Calculated properties

AM05 predicts that phosphorus-site selenium (Se(P)) (next to 4 In) in ordered In0.8Al0.2P0.8Sb0.2 [I-4m2] (substituted fraction x = 1/12) (remark: doubtful: it includes the strain energy of another functional's geometry) has an energy of substitution of 0.20 eV.
DFT-r2SCAN gives sulfur-site arsenic (As(S)) (site 4 of 4) in Pb6SnS7 [Immm] (substituted fraction x = 1/14) an energy of substitution of 1.37 eV.
r2SCAN+rVV10 predicts that boron-site germanium (Ge(B)) (site 1 of 6) in B8N3P4As [Pmm2] (substituted fraction x = 1/32) has an energy of substitution of 2.82 eV.
DFT-r2SCAN gives tantalum-site zirconium (Zr(Ta)) (8-fold site) in Ta2NbW4 [Cm] (substituted fraction x = 1/8) an energy of substitution of 0.92 eV.
r2SCAN+SOC gives magnesium-site cadmium (Cd(Mg)) (site 2 of 6) in Mg4YCu [Cmmm] (substituted fraction x = 1/32) (remark: doubtful: it includes the strain energy of another functional's geometry) an energy of substitution of -0.30 eV.
DFT-r2SCAN gives phosphorus-site carbon (C(P)) in K2NaInP2 [C2/c] (substituted fraction x = 1/8) (remark: doubtful: it includes the strain energy of another functional's geometry) an energy of substitution of 4.48 eV.
SevenNet-l3i5 (machine-learned potential) gives oxygen-site chlorine (Cl(O)) (4-fold site) in post-perovskite CaIrO3 (substituted fraction x = 1/18) an energy of substitution of 2.35 eV.
DFT-r2SCAN gives Cl substituting for N (site 3 of 3) in Ti4Nb2CN5 [C2/m] (1 in 15) an energy of substitution of 3.65 eV.
TM predicts that vanadium-site bismuth (Bi(V)) in A15 V3Pt [Pm-3n] (substituted fraction x = 1/24) (remark: doubtful: it includes the strain energy of another functional's geometry) has an energy of substitution of 2.05 eV.
DFT-PBEsol predicts that Nb substituting for Al in AlSb [F-43m] (1 in 16) has an energy of substitution of 2.55 eV.
DFT-r2SCAN predicts that N substituting for O (next to 6 Sr) in Sr3CaO4 [Pm-3m] (1 in 16) has an energy of substitution of 5.99 eV.
MACE-MPA-0 (machine-learned potential) gives V substituting for Sn in Cu2HgSnS4 [I-42m] (1 in 4) an energy of substitution of -1.09 eV.